First-principles data

compound, case, method, remark, result
"WSi2 thermal ALD with alternating WCl5 and SiH3CH3 pulses, WCl5 first, on Si-terminated tetragonal WSi2(112)", "doses: 10 Pa for 2 s then 100 Pa for 10 s, with 5 s purges", a mean-field microkinetic model on RPBE//rev-vdW-DF2 (worse than guessing on published processes), "this model missed its lab check; some by-products' volatility is assumed; saturation is unsure, as dense layers rebuild the surface; no growth of WSi2; that may be false, as this functional puts deposition too far uphill; not yet steady", "net GPC (Si, 100 °C) -0.012 atoms/nm²; net GPC (W, 100 °C) 0.00 atoms/nm²; net GPC (Si, 200 °C) 0.00 atoms/nm²; net GPC (W, 200 °C) 0.030 atoms/nm²"
thermal ALD of TiSi2 on Si-terminated C54-TiSi2(111) using a TiCl4/SiH4/H2 pulse sequence, "doses: 10 Pa for 2 s then 100 Pa for 10 s then 100 Pa for 10 s, with 5 s purges", a mean-field microkinetic model on r2SCAN+rVV10//rev-vdW-DF2 (worse than guessing on published processes), "this model missed its lab check; some by-products' volatility is assumed; saturation is unsure, as dense layers rebuild the surface; no growth of TiSi2; that may be false, as this functional puts deposition too far uphill", "net GPC (Si, 100 °C) 0.00 atoms/nm²; net GPC (Ti, 100 °C) 0.00 atoms/nm²; net GPC (Si, 200 °C) 0.0057 atoms/nm²; net GPC (Ti, 200 °C) 0.00 atoms/nm²"